| crystal | symmetry | system | theory | remark | result |
|---|---|---|---|---|---|
| amorphous ZrO2 on amorphous Al2O3 | - | O atom (bonded to 3 Zr at 2.08 to 2.18 Å; 2.6 Å from the defect's centre; 4.5 Å into the amorphous ZrO2 from the other interface) at an O vacancy (charge 0; 5.5 Å into the amorphous ZrO2 from the interface) in a stack | PBEsol ΔSCF on HSE06 geometries | atoms' shifts narrowly missed their lab check; one small model of the interface | ΔE$_B$(O 1s) relative to the same atom in the defect-free system 0.04 eV; O 1s chemical shift due to initial-state effects, relative to the same atom in the defect-free system 0.14 eV; final-state relaxation contribution to the O 1s BE shift vs. the same atom with no defect -0.10 eV |
| amorphous In-Ga mixed oxide with a molar In-to-Ga ratio of 1:5 | - | O atom (bonded to 2 In and 2 Ga; 3.20 Å from the defect) at interstitial H (charge +1; as a hydroxyl; nearest metals Ga at 2.5 Å, Ga at 2.6 Å, In at 2.8 Å, Ga at 2.8 Å and Ga at 2.8 Å) | LAK on r²SCAN geometries | such values missed their lab check; a learned potential made the glass; includes a lasting rearrangement of the glass | ¹⁷O QCC (C_Q) 1.91 MHz |
| HfO$_2$:Ag (Pca2₁, 6.25% cation-site substitution, 4.69% of O sites vacant for charge balance) | - | zero pressure, single Hf$_{30}$Ag$_2$O$_{61}$ SQS realization, uniform (no nucleation or domain walls) switching via Pbcm with through-plane O displacement past the cations | DFT-LDA | the same calculation in r2SCAN+rVV10 missed its lab check; real films switch at far lower fields | intrinsic coercive field from max. dE/dP along the path, forward switching 24.7 MV/cm; E$_c$,int from the path's maximum slope, backward direction 17.0 MV/cm |
| reaction Ir(CH2CHCHCH2)(Cp)* → Ir(CH2CHCHCH2)* + (Cp)* on Ir(111) precovered with 5.6 CO per nm² | - | slab area 1.61 × 10⁻¹⁴ cm² per cell | rev-vdW-DF2 | this method missed its lab check on clean surfaces' barriers; the saddle is mainly another motion than the bond's breaking; the clean surface's value is doubtful | ΔE$_{TS}$ relative to the clean surface (gas-phase reference for both) 0.23 eV |
| aqueous cleavage of the Si-N bond of Si(OPO(OH)2)(OH)2-NHSiH3 (a cluster model of nitride in phosphoric acid) by water (helped by NH3) | - | with 3 extra explicit water molecules and 1 M etchant, via an associative route | ωB97M-V/C-PCM//B3LYP-D4 | this method missed its lab check; ωB97M-V's Si-N barriers are far below those from measured etch rates | ΔG‡ at 25 °C (maximum rise in G from the reactants or any prior minimum) 62.8 kJ/mol; log10 of the Eyring rate constant per bond (s⁻¹) at 25 °C and 1 M etchant 1.8 |
| antimony at the coincidence-lattice interface between Mo(110) and bcc Ta(110) | - | one impurity atom per 0.63 nm², near-coincidence match of 9:8 surface cells, in-plane rotation 19.5°, misfit accommodated by straining the tantalum 1.1% and 1.1% | r2SCAN meta-GGA | not checked against measurements; an idealized interface, with no sites tried inside the Ta; an atom of the conductor has entered the other material | E$_{seg}$,FS (solute, bulk Mo substitutional site to Mo fracture surface, negative if bound) -3.82 eV |
| baddeleyite (zirconium(IV) oxide) | - | Ir on the Zr site, total magnetization (μB): 0 for q = -1, 1 for q = -2 | r2SCAN meta-GGA | a lower electronic state was found; one charge is never the lowest (negative U); from an extrapolated curve; such values missed their lab check | energy released on relaxing charge state -2 from the equilibrium geometry of charge state -1 to its own 1.73 eV |
| Cl interstitial defect in a low-density amorphous InGaZnO$_4$ network (5.53 g cm⁻³) | - | averaged over sites | HSE06 + transition-state theory with r²SCAN prefactors | a learned potential made the glass; not checked against measurements; a lower hop is often missed; one hop doesn't show how mobile it is | log10 of the Cl hopping rate in s⁻¹ over the lowest barrier, charge state -1, at 100 °C -0.2; log10 of the Cl hopping rate in s⁻¹ over the lowest barrier, charge state -1, at 250 °C 3.7; log10 of the Cl hopping rate in s⁻¹ over the lowest barrier, charge state -1, at 400 °C 5.8 |
| Rh (elemental rhodium) | Fm$\bar{3}$m | (111) cleavage with Os replacing Rh atoms at the fracture plane, 1 Os per 4 primitive in-plane unit cells (planar density 4.0 × 10¹⁴ cm⁻²), electrically neutral cell, fracture plane between layers initially 2.19 Å apart | RPBE on rescaled r²SCAN geometries | the same calculation in r2SCAN missed its lab check; may be of another magnetic state | change in relaxed work of separation per Os atom (bulk-to-surface segregation energy, negative if embrittling) 0.40 eV; relative change in relaxed cleavage energy compared with the pristine crystal 6.8 % |
| Ru (elemental ruthenium) | P6$_3$/mmc | foreign Co atom on the (0001) crystal face, unreconstructed stepped (01$\bar{1}$9) surface, terraces averaging 10.5 Å in width between alternating A- and B-type steps, Co adatom bound to the A-type step (close-packed, square microfacet), 1 Co per 8.1 Å of step length | LDA on rescaled PBEsol geometries | - | Co magnetic moment 1.1 μ_B |
| bare Pt(111) | - | ordered monolayer of the sulfonic acid C8H18O3S (R-SO3H → RSO3* + ½ H2, R = octyl), 4.28 molecules per nm², 2 per cell | optB88-vdW on rev-vdW-DF2 geometries | not checked against measurements; includes a rearrangement of the surface | SAM formation energy per molecule vs the unfunctionalized surface and gas-phase precursor (negative if exothermic) -1.50 eV |
| H_i defect in amorphous In-Sn oxide, cation ratio In:Sn = 5:1 | - | 14 electron-trapping sites sampled, Fermi level at the CBM | HSE06 (relaxed in HSE06) | a learned potential made the glass; not checked against measurements | fraction of sites with stable charge state +1 100 % |
| gas-phase ion-pair formation e⁻ + TeMe(NiPr2) → Te(NiPr2)⁺ + CH3⁻ + e⁻ | - | - | CCSD(T)//ωB97X-D3(BJ) | not checked against measurements; a ground state's spin is unsure | thermochemical threshold at 0 K 9.04 eV |
| amorphous In-Zn mixed oxide with a molar In-to-Zn ratio of 2:1 | - | Zn atom (bonded to 4 O; 2.46 Å from the defect) at interstitial H (charge -1; as a hydroxyl; nearest metals Zn at 2.5 Å, Zn at 2.6 Å, In at 2.7 Å, In at 2.8 Å and In at 2.9 Å) | HSE06 on r²SCAN geometries | such values missed their lab check; a learned potential made the glass; metals trap two of the electrons, and in HSE06 such forms are almost never as stable as charge +1; includes a lasting rearrangement of the glass | ⁶⁷Zn quadrupole coupling constant (C_Q) 19.1 MHz |
| H$_3$PO$_4$-mediated Al–O bond scission in the Al$_2$O$_3$ model cluster Al(OH)F(H$_2$O)-OAl(OH)$_2$(H$_2$O) in water | - | 3 additional explicit water molecules, 1 M etchant, pathway in which the metal first binds the incoming group | ωB97M-V/C-PCM//B3LYP-D4 | this method missed its lab check; the metal has fewer neighbors than in many solids, so may react far more easily than its film; the metal may hold too few waters; ωB97M-V's barriers on metals are below measured ones; forms with a further bridge, which can be much lower, were left out | ΔG‡ at 25 °C (maximum rise in G from the reactants or any prior minimum) 71.4 kJ/mol; log10 of the Eyring rate constant per bond (s⁻¹) at 25 °C and 1 M etchant 0.3 |
| amorphous SiO2 on amorphous InGaZnO4 | - | In atom (bonded to 4 O at 2.12 to 2.16 Å and 1 S at 2.48 Å; bonded to the added S; 0.8 Å into the amorphous InGaZnO4 from the interface) at an O vacancy with added S (charge 0; 1.5 Å into the amorphous InGaZnO4 from the interface) in a stack | HSE06 ΔSCF | atoms' shifts narrowly missed their lab check; one small model of the interface | E$_B$ − ⟨E$_B$⟩ for In 3d (average taken inside the amorphous InGaZnO$_4$ without the defect) 1.04 eV |